Computed values

* Rb3Cl2Br [P-6m2, no. 187], -2.4% uniaxial strain along [0001]: DFT (PBE) ΔE vs. the undeformed cell 1.924 meV atom⁻¹, uniaxial stress (tension positive) -0.615 GPa
* GeSi3 [Pmc21]: GFN1-xTB (tight binding) minimum optical phonon frequency ω_min at the Γ point (imaginary modes negative) 64.49 cm-1
* AuSn2 [Fm-3m, no. 225]: DFT (r2SCAN) calculated E_gap 0.00 eV; vs experiment: AuSn2 (Pbca): band gap = 0 eV (a metal, no gap)
* MoPt [P-6m2, no. 187], -2% biaxial strain in the (0001) plane: DFT (PBEsol) minimum optical phonon frequency ω_min at the Γ point (imaginary modes negative) 147.7 cm-1
* calcite-type NiCO3, spins ferromagnetic: DFT (PBE) total magnetic moment per atom 0.40 μ_B/atom
* YSc2GaN4 [I4/mmm, no. 139]: r2SCAN+D3(BJ) V/N 11.7 Å³/atom
* V6Ni16P7 [Fm-3m, no. 225]: DFT (PBE) ΔHf -0.47 eV per atom
* CuAl3 [P4/mmm, no. 123]: DFT (PBEsol) V/N 14.7 Å³/atom
* K3BaSe2I [P4/mmm, no. 123]: DFT (PBEsol) (remark: doubtful) hole effective mass (harmonic mean over directions) 0.544 m_e
* Ni3SeO6 [R3, no. 146]: DFT (PBEsol) (remark: not the ground state) total magnetic moment per atom 0.59 μ_B/atom
* cubic perovskite GeTiO3: DFT (PBE) Hill shear modulus 83.54 GPa, isotropic Young's modulus in the Voigt–Reuss–Hill (VRH) scheme 217.2 GPa, second-order elastic constant C11 309.7 GPa, second-order elastic constant C12 117.2 GPa, second-order elastic constant C44 76.00 GPa
* Co2CuAl2 [I4/mmm, no. 139]: revPBE calculated E_gap 0.00 eV
* VZr4Ti3Si8 [Pm]: DFT (PBE) average DOS within approximately ±0.4 eV of the Fermi level 0.453 states/eV per atom
* MgTaNbO6 [P-42_1m, no. 113], -0.8% uniaxial strain along [001]: LAK calculated E_gap 2.98 eV
* Na3Sb [Pmm2, no. 25], on the lattice of Ag3Sb: DFT (PBE) average nearest-neighbor distance 2.966 angstrom, mean Na-site bond distance (CN = 12) 3.067 angstrom
* TaNbC2 [P-6m2, no. 187]: SevenNet-0 (machine-learned potential) Hill shear modulus 50.40 GPa, isotropic Young's modulus in the Voigt–Reuss–Hill (VRH) scheme 141.2 GPa
* MgZnO2 [P3m1, no. 156], P3m1 order with 17% unlike pairs: DFT (PBE) ΔHf -2.05 eV per atom
* CaBi2SnO6 [R-3, no. 148], +1.5% biaxial strain in the (0001) plane: DFT (PBE) (remark: doubtful) average electron effective mass 0.74 m_e
* AlB5Sb6 [P-6m2, no. 187]: r2SCAN+rVV10 (remark: doubtful: it includes the strain energy of another functional's geometry) ΔHf 0.96 eV per atom
* Pb2ZrTiO6 [Pmm2, no. 25], +1.2% biaxial strain in the (010) plane: DFT (LDA) calculated E_gap 2.19 eV
* MnPS3 [C2/m, no. 12], -1.5% uniaxial strain along [010]: rev-vdW-DF2 (remark: doubtful) hole effective mass (harmonic mean over directions) 1.014 m_e
* CsHoCoSe3 [Cmcm, no. 63]: DFT (PBE) a-axis length 4.106 angstrom, b-axis lattice constant 16.29 angstrom, c lattice constant 10.85 angstrom
* B4N3P [P-6m2, no. 187]: GFN1-xTB (tight binding) (remark: doubtful: it relaxed to a cell whose proportions differ from the given one's by over 8%) Hill shear modulus 46.02 GPa, isotropic Young's modulus in the Voigt–Reuss–Hill (VRH) scheme 122.3 GPa, second-order elastic constant C11 604.0 GPa, second-order elastic constant C12 339.0 GPa, second-order elastic constant C13 9.30 GPa, second-order elastic constant C33 22.47 GPa
* ZnO [F-43m, no. 216]: PBE0 calculated direct band gap 3.032 eV; vs experiment: band gap = 3.27 eV (zinc blende)
* NbCoTe2, nanosheet, +2% biaxial strain in its plane: DFT (PBEsol) (remark: without LO-TO splitting) ω_max(Γ) 301 cm-1
* Sc6GaN7 [Immm, no. 71], -1% biaxial strain in the (001) plane: DFT (PBEsol) ΔE vs. the undeformed cell 3.538 meV atom⁻¹, mean in-plane normal stress in the tension-positive convention -4.994 GPa
* Al3As2Sb [Imm2, no. 44]: PBE+D3(BJ) calculated E_gap 1.07 eV
* GeSiO4 [P321, no. 150], P321 order with 25% unlike pairs: DFT (PBEsol) V/N 16.8 Å³/atom
* ZrSi4Ge5 [R3m, no. 160]: DFT (PBE) calculated E_gap 0.00 eV
* WMoO6 [Pmma, no. 51], +2% biaxial strain in the (100) plane, other dimensions held: DFT (PBE) ΔE vs. the undeformed cell 10.74 meV atom⁻¹, mean in-plane normal stress in the tension-positive convention 5.990 GPa
* NaLaTi2O6 [I-42m]: BLYP V/N 12.2 Å³/atom
* AlB2N3 [C2/m, no. 12], at 1.5 GPa: r2SCAN+rVV10 first-shell B bond distance (max.) 1.513 angstrom, change in cell volume -3.572 %